{"compound": "Gd-doped antipolar orthorhombic Pbca Hf0.5Zr0.5O2 with 12.5% Gd on the cation sites and 3.12% charge-compensating O vacancies on the O sites", "system": "εxx = εyy = +2% referred to the polar phase's (111) plane, this phase's own lowest-energy orientation, one SQS realization, Hf14Zr14Gd4O62", "method": "PBEsol", "remark": "not checked against measurements; the polar phase is strongly distorted", "energy relative to the polar Pca21 film [meV per formula unit]": -7.1}